r2SCAN run on ScY2As3 (P-3m1, trigonal) finished: Im ε_inter at ħω = 0.5 eV = 1.7, Im ε_inter at ħω = 0.75 eV = 0.23, Im ε_inter at ħω = 1 eV = 3.6, Im ε_inter at ħω = 1.25 eV = 13, Im ε_inter at ħω = 1.5 eV = 14, Im ε_inter at ħω = 2 eV = 11
r2SCAN run on VRuSrO6 (P3, trigonal) finished: heat of formation = -2.19 eV/atom
r2SCAN run on silicon dioxide (P-1, triclinic) finished: E_above_hull = 19 meV per atom, atomization energy per atom = 6.45 eV/atom, theoretical density = 1.71 g/cm³ [measured: SiO2 (hexagonal quartz-like): density = 2.65 g/cm³; SiO2 (phase not stated): cohesive energy = 1857 kJ/mol (atomisation enthalpy)]
r2SCAN run on Ta2Fe21B6 (Fm-3m) finished: μ0M = 1.79 T, spin polarization of the density of states at the Fermi level = -40 %